First-principles data

When Ba₂LuFeO₆ (space group Fm3̄m) (calculated at 600 K) is calculated with r2SCAN+U, the percentage ratio of third-order to harmonic forces under classical thermal sampling is 21, the percentage of the inverse lifetime of heat-carrying phonons due to four-phonon collisions is 10 and the Wigner coherence term as a percentage of total κL is 9.
When p-type transport in Sr₂SiSe₂S₂ (space group P2₁/m) is calculated with r2SCAN with spin–orbit coupling, the Seebeck coefficient at 900 K and a carrier concentration of 1e+18 cm⁻³ is 711 μV/K, the Seebeck coefficient at 900 K and a carrier concentration of 1e+19 cm⁻³ is 512 μV/K, the Seebeck coefficient at 900 K and a carrier concentration of 1e+20 cm⁻³ is 315 μV/K and the Seebeck coefficient at 900 K and a carrier concentration of 1e+21 cm⁻³ is 123 μV/K.
We ran r2SCAN with spin–orbit coupling on conduction electrons in D024 TiPt₃ (remark: The undoped crystal's own electrons and holes change the coefficient by 10 μV/K or more up to 10²¹ per cm³ at 300 K, up to 10²¹ at 600 K and up to 10²¹ at 900 K, and the second set's often at heavier doping and lower temperature too. Those values, of which some even have their sign reversed, hang on the overlap, and on giving electrons and holes the same relaxation time. HSE06 gives these bands no gap) and found that its Seebeck coefficient at 900 K and a carrier concentration of 1e+18 cm⁻³ is 42 μV/K, its Seebeck coefficient at 900 K and a carrier concentration of 1e+19 cm⁻³ is 42 μV/K, its Seebeck coefficient at 900 K and a carrier concentration of 1e+20 cm⁻³ is 38 μV/K and its Seebeck coefficient at 900 K and a carrier concentration of 1e+21 cm⁻³ is 7 μV/K.
When YPSe₃S (space group P1̄) is calculated with r2SCAN with spin–orbit coupling, the intrinsic conductivity per unit relaxation time (σ/τ) along the best-conducting principal axis at T = 900 K is 0.00031 ×10¹⁸ per Ω m s, the σ2/τ (undoped, 900 K) is 0.00012 ×10¹⁸ per Ω m s and the σ3/τ (undoped, 900 K) is 5.5e-05 ×10¹⁸ per Ω m s.
We ran r2SCAN meta-GGA on the W 4f core level of B19 WIr (reference: tungsten, in space group 229) and found that its binding energy EB (EF = 0) is 31.01 eV, its BE shift is -0.39 eV, its initial-state contribution to the binding energy shift is -0.20 eV and its final-state contribution to the core-level shift is -0.19 eV.
We ran HSE06 with spin–orbit coupling on holes in Cu2CdGeTe4 (space group I-42m) and found that its Seebeck coefficient at 300 K and a carrier concentration of 1e+18 cm⁻³ is 425 μV/K, its Seebeck coefficient at 300 K and a carrier concentration of 1e+19 cm⁻³ is 234 μV/K, its Seebeck coefficient at 300 K and a carrier concentration of 1e+20 cm⁻³ is 84 μV/K and its Seebeck coefficient at 300 K and a carrier concentration of 1e+21 cm⁻³ is 28 μV/K.
We ran r2SCAN with spin–orbit coupling on conduction electrons in mercury(I) tellurite (space group Pma2) and found that its Seebeck coefficient at 600 K and a carrier concentration of 1e+18 cm⁻³ is -553 μV/K, its Seebeck coefficient at 600 K and a carrier concentration of 1e+19 cm⁻³ is -358 μV/K, its Seebeck coefficient at 600 K and a carrier concentration of 1e+20 cm⁻³ is -188 μV/K and its Seebeck coefficient at 600 K and a carrier concentration of 1e+21 cm⁻³ is -103 μV/K.
We ran r2SCAN meta-GGA on sodalite-type Ca₄Al₆O₁₂S (space group I4̄3m) and found that its lattice vibrational free energy at 50 K is 78 meV atom⁻¹, its lattice vibrational free energy at 100 K is 77 meV atom⁻¹, its lattice vibrational free energy at 200 K is 68 meV atom⁻¹, its lattice vibrational free energy at 298 K is 53 meV atom⁻¹, its lattice vibrational free energy at 600 K is -27 meV atom⁻¹ and its lattice vibrational free energy at 1000 K is -186 meV atom⁻¹.
When Sr₄OF₆ (space group P4₂/nmc) is calculated with r2SCAN meta-GGA, the specific heat at constant volume at 298 K is 0.515 J/g·K.
When holes in LiMg2RuH7 (space group P63/mmc) is calculated with r2SCAN with spin–orbit coupling (remark: The holes are so heavy that they may hop rather than move in bands, which the calculation assumes), the Seebeck coefficient at 900 K and a carrier concentration of 1e+18 cm⁻³ is 887 μV/K, the Seebeck coefficient at 900 K and a carrier concentration of 1e+19 cm⁻³ is 689 μV/K, the Seebeck coefficient at 900 K and a carrier concentration of 1e+20 cm⁻³ is 491 μV/K and the Seebeck coefficient at 900 K and a carrier concentration of 1e+21 cm⁻³ is 294 μV/K.
When iron(III) iodate (space group P6₃) (calculated at 600 K) is calculated with r2SCAN meta-GGA, the lattice thermal conductivity κL in the a direction is 1.0 W/mK, the κL,b is 1.0 W/mK and the κL,c is 0.83 W/mK.
We ran r2SCAN meta-GGA on cubic double perovskite Ba₂CaMoO₆ (remark: has imaginary modes) and found that its high-frequency relative permittivity is 4.44, its index of refraction is 2.11, its birefringence is 0.000, its below-bandgap Fresnel reflectance is 0.127, its optical polarizability is 18.8 Å³ per formula unit and its maximum polar-mode LO frequency ωLO is 731 cm⁻¹.